Calculated properties

Y2ZnAl (space group Fm-3m), neutral Y vacancy, relative to the pure elements, supercell of 32 atoms by PET-OMAD-S (machine-learned potential) => defect formation energy 2.38 eV
cupric selenate (space group C2/c), neutral He interstitial, relative to the pure elements, supercell of 36 atoms by PET-OMat-S (machine-learned potential) => defect formation energy 0.21 eV
ScRu2Ga2 (space group P4/mbm), neutral Sc on the Ga site, relative to the pure elements, supercell of 30 atoms by r2SCAN+SOC (remark: doubtful: it includes the strain energy of another functional's geometry) => defect formation energy 0.54 eV
ZrTi3O8 (space group P-4m2), neutral Ti interstitial, 48-atom cell, from the pure elements by optPBE-vdW (remark: doubtful: it includes the strain energy of another functional's geometry) => defect formation energy 0.04 eV
InAl5As5Sb (space group Cm), neutral H interstitial, relative to the pure elements, supercell of 36 atoms by r2SCAN+rVV10 => defect formation energy 1.38 eV
La8As3PSe4 (space group R-3m), neutral P on the As site, relative to the pure elements, supercell of 32 atoms by DFT-PBEsol => defect formation energy -0.14 eV
Hf2ZrNbN4 (space group Pmm2), neutral N vacancy (site 4 of 4), relative to the pure elements, supercell of 32 atoms by DFT-r2SCAN (remark: doubtful) => defect formation energy 3.71 eV
SrZn4Si3 (space group P4/mmm), neutral Zn self-interstitial, relative to the pure elements, supercell of 32 atoms by DFT-PBEsol => defect formation energy 1.34 eV
Zr8C4O (space group P-4m2), neutral C vacancy (site 1 of 3), relative to the pure elements, supercell of 26 atoms by DFT-HSE06 (remark: doubtful: it includes the strain energy of another functional's geometry) => defect formation energy 2.38 eV
Hf3Ti2W3C4 (space group P3m1), neutral Hf vacancy (site 2 of 3), relative to the pure elements, supercell of 48 atoms by optPBE-vdW (remark: doubtful: it includes the strain energy of another functional's geometry) => defect formation energy 4.23 eV
Zr2TiGeO8 (space group C222), neutral Zr vacancy, 48-atom cell, from the pure elements by DFT (LDA) (remark: doubtful: it includes the strain energy of another functional's geometry) => defect formation energy 16.43 eV
PtSnTa2Se8 (space group P3m1), neutral Se vacancy (site 7 of 8), 36-atom cell, from the pure elements by HSE06+D3(BJ) (remark: doubtful: it includes the strain energy of another functional's geometry) => defect formation energy 2.90 eV
RbMnAs (space group P4/nmm), neutral As vacancy, 24-atom cell, from the pure elements by DFT-r2SCAN (remark: doubtful: it includes the strain energy of another functional's geometry) => defect formation energy 2.75 eV
Cu8In3Sn (space group Cm), neutral In vacancy (next to 12 Cu, 1 In and 3 Sn), relative to the pure elements, supercell of 36 atoms by DFT-HSE06 (remark: doubtful: it includes the strain energy of another functional's geometry) => defect formation energy 0.64 eV
Mg4La2PtAg (space group Amm2), neutral Ag vacancy, relative to the pure elements, supercell of 32 atoms by PET-OMat-S (machine-learned potential) => defect formation energy 1.07 eV
CaMg6Cu6 (space group C2/m), neutral Cu vacancy (site 2 of 2), relative to the pure elements, supercell of 26 atoms by r2SCAN+D3(BJ) (remark: doubtful: it includes the strain energy of another functional's geometry) => defect formation energy 1.33 eV
SrIrIn6 (space group Pmma), neutral Ir vacancy, relative to the pure elements, supercell of 32 atoms by DFT-r2SCAN => defect formation energy 1.45 eV
In2Ga2Al3Sb7 (space group P1), neutral Sb on the Al site (site 2 of 3), relative to the pure elements, supercell of 28 atoms by r2SCAN+D3(BJ)-ATM (remark: doubtful: it includes the strain energy of another functional's geometry) => defect formation energy 1.90 eV
La3ScPd12 (space group P4/mmm), neutral Pd vacancy (site 5 of 5), relative to the pure elements, supercell of 32 atoms by MACE-MPA-0 (machine-learned potential) => defect formation energy 1.41 eV
Fe2CoPt2Ni3 (space group P4mm), neutral Ni on the Fe site (next to 4 Co, 4 Ni and 4 Pt), relative to the pure elements, supercell of 32 atoms by PET-OMat-S (machine-learned potential) => defect formation energy 0.39 eV
Mg4PdAg2Sn (space group R-3m), neutral Mg vacancy (14-fold site), relative to the pure elements, supercell of 32 atoms by DFT-PBEsol (remark: doubtful: the cell isn't fully relaxed) => defect formation energy 1.15 eV
Ca2RhIn8 (space group P4/mmm), neutral Ca vacancy, relative to the pure elements, supercell of 33 atoms by r2SCAN+D3(BJ)-ATM => defect formation energy 2.05 eV
LiBaAlF6 (space group P312), neutral Ne interstitial, relative to the pure elements, supercell of 27 atoms by PBEsol+D3(BJ) (remark: doubtful: it includes the strain energy of another functional's geometry) => defect formation energy 0.50 eV
Sc2GaAl2N5 (space group R3m), neutral Sc vacancy (site 2 of 2), relative to the pure elements, supercell of 40 atoms by PET-OMat-S (machine-learned potential) => defect formation energy 8.03 eV
Cd3HgS3Se (space group Amm2), neutral Hg-on-Se antisite, 32-atom cell, from the pure elements by DFT-PBEsol => defect formation energy 3.31 eV
Ge3Si (space group Pmc21), neutral Si-on-Ge antisite (site 3 of 3), 32-atom cell, Ge-rich by DFT-r2SCAN => defect formation energy -0.10 eV
Cd5Hg2Se7 (space group P1), neutral Cd vacancy (site 2 of 5), relative to the pure elements, supercell of 28 atoms by SevenNet-0 (machine-learned potential) => defect formation energy 2.34 eV
SrPd6Sb4 (space group P-6m2), neutral Pd-on-Sb antisite (9-fold site), 33-atom cell, from the pure elements by vdW-DF-cx (remark: doubtful: it includes the strain energy of another functional's geometry) => defect formation energy 2.04 eV
ScAsTe (space group P4/nmm), neutral As on the Sc site, relative to the pure elements, supercell of 24 atoms by optB88-vdW (remark: doubtful: it includes the strain energy of another functional's geometry) => defect formation energy 4.46 eV
manganese(II) fluorosulfate (space group P-3), neutral Cu interstitial, relative to the pure elements, supercell of 33 atoms by r2SCAN+rVV10 (remark: doubtful) => defect formation energy 2.12 eV
IrNi5 (space group Amm2), neutral Ni vacancy (site 3 of 5), 36-atom host supercell, Ni-rich regime by PET-OMat-S (machine-learned potential) => defect formation energy 1.32 eV
La2AuAl7 (space group P4mm), neutral Au vacancy, 40-atom cell, from the pure elements by MS-PBEl (remark: doubtful: it includes the strain energy of another functional's geometry) => defect formation energy 2.59 eV